## the gas-phase dissociation ZrCl3(NCO) → ZrCl2(NCO) + Cl
B2GP-PLYP-D3(BJ)//ωB97X-D3(BJ) results
remark: not checked against measurements
bond dissociation energy at 0 K: 4.99 eV

## gas-phase dissociation GaH(OMe) → GaH + OCH3
B2GP-PLYP-D3(BJ)//ωB97X-D3(BJ) results
remark: not checked against measurements
bond dissociation energy at 0 K: 2.42 eV

## the gas-phase dissociation TaHF3 → TaF3 + H
ωB97M-V//ωB97X-D3(BJ) results
remark: not checked against measurements
bond dissociation energy at 0 K: 2.56 eV

## gas-phase dissociation SiH(OMe)2 → Si(OMe)2 + H
CCSD(T)//ωB97X-D3(BJ) results
remark: not checked against measurements
bond dissociation energy at 0 K: 1.68 eV

## gas-phase bond fission of HfHF₂ yielding HfF₂ + H
B2GP-PLYP-D3(BJ)//ωB97X-D3(BJ) results
remark: not checked against measurements; the spin-orbit correction may lower a closed shell slightly too much
bond dissociation energy at 0 K: 2.89 eV

## gas-phase dissociation Si(OMe)3(OiPr) → Si(OMe)2(OiPr) + OCH3
B2GP-PLYP-D3(BJ)//ωB97X-D3(BJ) results
remark: not checked against measurements
bond dissociation energy at 0 K: 5.32 eV

## gas-phase bond fission of GeH₂Br₂ yielding GeHBr₂ + H
ωB97M-V//ωB97X-D3(BJ) results
remark: not checked against measurements
bond dissociation energy at 0 K: 3.30 eV

## gas-phase dissociation HiPr-fmd → (CH3)2CHNCHNH + iPr, parent molecule: N,N'-diisopropylformamidine
r²SCAN-D4//ωB97X-D3(BJ) results
remark: not checked against measurements
bond dissociation energy at 0 K: 3.05 eV

## reaction TiCl₃(NSi₂H₆)(g) → TiCl₃(g) + NSi₂H₆(g)
r²SCAN-D4//ωB97X-D3(BJ) results
remark: not checked against measurements
bond dissociation energy at 0 K: 3.82 eV

## gas-phase dissociation GeH3(vinyl) → GeH2(vinyl) + H
B2GP-PLYP-D3(BJ)//ωB97X-D3(BJ) results
remark: not checked against measurements
bond dissociation energy at 0 K: 3.46 eV

## reaction TiCl(OH)₂(g) → TiCl(OH)(g) + OH(g)
r²SCAN-D4//ωB97X-D3(BJ) results
remark: not checked against measurements
bond dissociation energy at 0 K: 5.08 eV

## gas-phase dissociation AlH2(nPr) → AlH2 + nPr
r²SCAN-D4//ωB97X-D3(BJ) results
remark: not checked against measurements
bond dissociation energy at 0 K: 2.97 eV

## reaction W(C₆H₆)(CO)₃(g) → W(C₆H₆)(CO)₂(g) + CO(g)
r²SCAN-D4//ωB97X-D3(BJ) results
remark: not checked against measurements
bond dissociation energy at 0 K: 2.89 eV

## gas-phase bond fission of TiO(OH) yielding Ti(OH) + O
ωB97M-V//ωB97X-D3(BJ) results
remark: not checked against measurements; a ground state's spin is unsure
bond dissociation energy at 0 K: 6.82 eV

## gas-phase bond fission of NO₂ yielding NO + O
r²SCAN-D4//ωB97X-D3(BJ) results
remark: not checked against measurements
bond dissociation energy at 0 K: 3.61 eV

## gas-phase bond fission of SnCl₂(C₂H₄) yielding SnCl(C₂H₄) + Cl
r²SCAN-D4//ωB97X-D3(BJ) results
remark: not checked against measurements
bond dissociation energy at 0 K: 3.64 eV

## gas-phase bond fission of GeH₃(CF₃) yielding GeH₂(CF₃) + H
r²SCAN-D4//ωB97X-D3(BJ) results
remark: not checked against measurements
bond dissociation energy at 0 K: 3.50 eV

## gas-phase bond fission of ScBr₃ yielding ScBr₂ + Br
B2GP-PLYP-D3(BJ)//ωB97X-D3(BJ) results
remark: not checked against measurements
bond dissociation energy at 0 K: 4.60 eV

## gas-phase dissociation SiF2(NHMe) → SiF2 + NHMe
r²SCAN-D4//ωB97X-D3(BJ) results
remark: not checked against measurements
bond dissociation energy at 0 K: 2.42 eV

## the gas-phase dissociation CoHF2 → CoHF + F
CCSD(T)//ωB97X-D3(BJ) results
remark: not checked against measurements; spin-contaminated
bond dissociation energy at 0 K: 3.78 eV

## gas-phase bond fission of GaH(NH₂)₂ yielding Ga(NH₂)₂ + H
r²SCAN-D4//ωB97X-D3(BJ) results
remark: not checked against measurements
bond dissociation energy at 0 K: 3.42 eV

## gas-phase bond fission of GaBrI yielding GaBr + I
r²SCAN-D4//ωB97X-D3(BJ) results
remark: not checked against measurements
bond dissociation energy at 0 K: 1.18 eV

## gas-phase bond fission of RuH₂F₂ yielding RuHF₂ + H
ωB97M-V//ωB97X-D3(BJ) results
remark: not checked against measurements
bond dissociation energy at 0 K: 2.37 eV

## gas-phase dissociation Hf(NMe2)2(OEt) → Hf(NMe2)(OEt) + NMe2
r²SCAN-D4//ωB97X-D3(BJ) results
remark: not checked against measurements
bond dissociation energy at 0 K: 3.96 eV